Simulation summary

Task: estimate the r²SCAN+rVV10 result for an unsupported (111) nanosheet comprising 5 cationic layers of orthorhombic Pbcn-Hf0.5Zr0.5O2 (indexed on a 4.9 × 5.7 × 5.2 Å cell, Hf and Zr in alternate planes, in-plane lattice relaxed, with areas as cut, bare) (remark: not checked against measurements; the film left that phase as it relaxed, and what it became depends on the search).
Answer: mean bond length of O bound to 3 cations (at the surface) 2.13 Å, mean Bader charge of O bound to 3 cations (at the surface) -1.32 e, mean bond length of O bound to 4 cations (at the surface) 2.17 Å and mean Bader charge of O bound to 4 cations (at the surface) -1.35 e

Task: estimate the r²SCAN+rVV10 result for a freestanding nanosheet of polar Pmn2_1-phase HfO2 with (011) faces and 5 cation layers (indexed on a 3.4 × 5.1 × 3.8 Å cell, with 2 × (O replaced by 2 F) on each face per 43 Å² cell, faces named by its polarization as cut) (remark: not checked against measurements; the film left that phase as it relaxed, and what it became depends on the search).
Answer: mean bond length of O bound to 3 cations (at the polarization's positive face) 2.11 Å, mean Bader charge of O bound to 3 cations (at the polarization's positive face) -1.29 e, mean bond length of O bound to 4 cations (at the polarization's positive face) 2.19 Å and mean Bader charge of O bound to 4 cations (at the polarization's positive face) -1.34 e